First-principles data

According to DFT-r2SCAN, interstitial O in a stack of monoclinic HfO2(010) between TiN(001) electrodes (2.1 Å from the electrode's outer plane at interface 1, 9.4×10¹³ per cm²) (remark: one site in one model; the defect moves or rebonds away from this site; includes another atom's leaving its site) has a Bader electrons gained by the electrode from the defect of -0.88, a d$_{min}$ of the O atom (bond to Hf) of 2.01 Å and an oxygen Bader charge of -1.33 e.

According to optB88-vdW//rev-vdW-DF2, Rh(CH$_2$CHCH$_2$)$_3$(ads) → Rh(CH$_2$CHCH$_2$)$_2$(ads) + CH$_2$CHCH$_2$(ads) on O-covered Rh(111), initial O coverage 5.1 atoms nm⁻² (cell cross-section 1.57 nm^2) (remark: the same calculation in rev-vdW-DF2 missed its lab check on clean surfaces' barriers; any barrier to entering the layer is left out; only an estimate, as no saddle converged) has an E$_{TS}$ relative to the gas-phase reactant of -0.91 eV.

According to DFT-r2SCAN, LaZn$_4$ in Cmcm, No. 63 (DFT-r2SCAN optimised structure, c$_0$ < a$_0$ < b$_0$) has a ballistic conductance per unit area across the (001) plane of 0.489 ×10¹⁵ S/m², a ballistic conductance per unit area across the (100) plane of 0.400 ×10¹⁵ S/m², a ballistic conductance per unit area across the (010) plane of 0.395 ×10¹⁵ S/m², a ballistic conductance per unit area across the (110) plane of 0.402 ×10¹⁵ S/m², a ballistic conductance per unit area across the (101) plane of 0.449 ×10¹⁵ S/m² and a ballistic conductance per unit area across the (011) plane of 0.475 ×10¹⁵ S/m².

According to B2GP-PLYP-D3(BJ)//ωB97X-D3(BJ), the gas-phase ion-pair formation e⁻ + GaMe(NMe2) → Ga(NMe2)⁺ + CH3⁻ + e⁻ (remark: not checked against measurements) has a thermochemical reaction threshold ΔE(0 K) of 8.54 eV.

At the CCSD(T)//ωB97X-D3(BJ) level, the gas-phase dissociative ionization e⁻ + RuMe4 → RuMe3 + CH3⁺ + 2 e⁻ (remark: not checked against measurements) shows a thermochemical reaction threshold ΔE(0 K) of 12.49 eV.

At the ωB97X-D3(BJ) level, the post-reaction complex of the ligand exchange WOF$_4$ + Zn(C$_2$H$_5$)$_2$ → WO(C$_2$H$_5$)F$_3$ + Zn(C$_2$H$_5$)F in the gas phase (multiplicity = 1) shows a W–F distance (bond broken in the reaction) of 2.20 Å, a W-F Mayer bond order (bond broken by the reaction) of 0.25, a Zn–C distance (bond broken in the reaction) of 4.62 Å, a Zn-C Mayer bond order (bond broken by the reaction) of 0.00, a W–C separation for the bond created by the reaction of 2.11 Å and a Mayer bond order for the tungsten–carbon bond established in the course of the reaction of 1.06.

At the B2GP-PLYP-D3(BJ)//ωB97X-D3(BJ) level, the gas-phase dissociation AlMe2(OSiMe3) → AlMe(OSiMe3) + CH3 (remark: not checked against measurements) shows a bond dissociation energy at 0 K of 3.45 eV.

At the RPBE level, 5-atom Pd cluster on the Ru(0001) surface (putative global minimum, unreacted with the surface) (remark: the same calculation in r2SCAN+rVV10 missed its lab check; this method wrongly makes the bulk metal magnetic) shows an excess energy per atom relative to the bulk metal of -0.17 eV.

At the LC-ωPBE-D3(BJ)/SMD//B3LYP-D4 level, the aqueous cleavage of the In-Sb bond of In(OH)2(H2O)-SbH2 (a cluster model of InSb) by HCl (3 further explicit waters, etchant at 1 mol/L, its parts already together, a path on which the metal first binds the new group) (remark: this method missed its lab check; the metal has fewer neighbors than in many solids, so may react far more easily than its film; the metal may hold too few waters; ωB97M-V's barriers on metals are below measured ones) shows a free energy of activation ΔG$_{act}$ (25 °C, max. rise from reactants or any prior minimum) of 117.5 kJ mol⁻¹ and a log10 k (Eyring, per bond, k in s⁻¹, 25 °C, 1 M preassociated etchant) of -7.8.

According to LDA on rescaled PBEsol geometries, the B step edge (close-packed, triangular microfacet) on the (111) face of CoSi$_2$ (cubic fluorite, unreconstructed, terrace termination: full Si-Co-Si layer, step height: one layer, vicinal plane: (331), terrace width: 7.6 Å, edge: lowest in PBEsol energy at midpoint μ, least coordinated edge atom: Co (CN 6), edge composition: stoichiometric) (remark: the same calculation in r2SCAN+rVV10 missed its lab check) has a ledge formation energy per edge repeat unit of 675 meV and a formation energy per unit length of step edge of 180.6 meV/Å.

According to ωB97M-V without VV10//ωB97X-D3(BJ), gaseous GeH2(py) (name: dihydrido(pyridine)germanium) has a dipole moment μ of 6.46 D.

At the r²SCAN+rVV10 level, the reaction Si-O + NH3 → Si-NH2 + H-O of one molecule with one Si-O bond in amorphous SiOCN with 11% H (modelled as Si40O40N18C10H14) (at one 1.65 Å bond picked for a low transition state and for a low product, with the attacked Si bonded to 2 O and 2 N, and the leaving O to 2 Si at an angle of 134° to the bond) (remark: the glass is a bond-switching model) shows a zero-point energy correction to the pre-reaction complex energy (relative to the free gas and the empty glass) of 0.05 eV, a ZPE correction to the barrier measured from the separated reactants (free gas and empty glass) of 0.09 eV and a ΔE$_{ZPE}$ for the reaction (starting from the free gas and the empty glass) of 0.06 eV.